Calculated properties

- Mg2Sc3Hf (P4/mmm), Cu substituting for Mg, 1 in 8: r2SCAN+SOC substitution energy 0.24 eV
- Hf3Pd3Zn2 (P63/mcm), Ni substituting for Zn, 1 in 8: DFT (PBEsol) substitution energy 0.60 eV
- Ti₂InN MAX phase, hydrogen-for-nitrogen substitution, 1 out of 8: SG4 substitution energy 3.78 eV
- pyrochlore lutetium stannate, calcium-for-lutetium substitution, 1 out of 8: DFT (PBEsol) substitution energy 3.36 eV
- LuAuAl (P31m), In substituting for Al, 1 in 9: PET-OMat-S (machine-learned potential) substitution energy 0.36 eV
- Pd3As (P1), P substituting for As, 1 in 8: MACE-MPA-0 (machine-learned potential) substitution energy -0.34 eV
- CaNb₂Ru₃ (P4/mmm), iridium-for-ruthenium substitution (14-fold site), 1 out of 12: DFT (PBEsol) substitution energy -0.02 eV
- Cu₂Al₃ (P-3m1), scandium-for-copper substitution, 1 out of 18: vdW-DF2 (remark: doubtful: it includes the strain energy of another functional's geometry) substitution energy 0.78 eV
- Ti₃Si₅C₈ (Cm), aluminum-for-silicon substitution (site 5 of 5), 1 out of 10: mBEEF (remark: doubtful: it includes the strain energy of another functional's geometry) substitution energy 1.39 eV
- BaAg₂Bi₂ (P-1), lead-for-silver substitution (6-fold site), 1 out of 12: DFT (PBEsol) substitution energy 0.57 eV
- Hf₃Si (Pm-3n), scandium-for-hafnium substitution, 1 out of 24: BEEF-vdW (remark: doubtful: it includes the strain energy of another functional's geometry) substitution energy -0.07 eV
- trivanadium tetrasulfide (P6₃/m), phosphorus-for-sulfur substitution (4-fold site), 1 out of 16: optB88-vdW (remark: doubtful: it includes the strain energy of another functional's geometry) substitution energy 1.46 eV
- Sr2PtPd3Si4 (C222), Ag substituting for Pd (4-fold site), 1 in 9: DFT (r2SCAN) substitution energy 1.44 eV
- Ru₂CoAl₃ (Fmmm), gallium-for-aluminum substitution (next to 2 Co and 6 Ru), 1 out of 12: optB86b-vdW (remark: doubtful: it includes the strain energy of another functional's geometry) substitution energy 0.66 eV
- ordered AgIn₀.₅Ga₀.₅SeTe (C2), antimony-for-selenium substitution, 1 out of 8: DFT (r2SCAN) substitution energy 1.51 eV
- tungsten(VI) oxide (P4/nmm), gold-for-tungsten substitution, 1 out of 8: DFT (r2SCAN) (remark: doubtful: two programs disagree under PBEsol) substitution energy 12.97 eV
- Ca₂MgPt₄Al₃ (P-4m2), indium-for-magnesium substitution, 1 out of 4: hybrid DFT (HSE06) substitution energy 0.41 eV
- YbCuAl2 (C2/m), Sc substituting for Yb (20-fold site), 1 in 9: hybrid DFT (HSE06) (remark: doubtful: it includes the strain energy of another functional's geometry) substitution energy 0.04 eV
- Mg₆S₅Se (C2/m), arsenic-for-selenium substitution, 1 out of 6: DFT (PBEsol) substitution energy 2.86 eV
- Mg₂WPd₉ (P4/mmm), tin-for-magnesium substitution, 1 out of 8: PET-OMAD-S (machine-learned potential) substitution energy -0.27 eV
- InGa2P3 (Pmn21), C substituting for P (next to 1 Ga and 3 In), 1 in 12: DFT (r2SCAN) substitution energy 2.92 eV
- Ta₂Pt₉In (P4/mmm), zirconium-for-tantalum substitution, 1 out of 4: DFT (PBEsol) substitution energy -1.83 eV
- Mn₂Co₃Ge (P-3m1), gallium-for-germanium substitution, 1 out of 6: MACE-MPA-0 (machine-learned potential) substitution energy -0.07 eV
- NiAs-type titanium monoselenide, iodine-for-selenium substitution, 1 out of 18: PET-OMAD-S (machine-learned potential) substitution energy 2.11 eV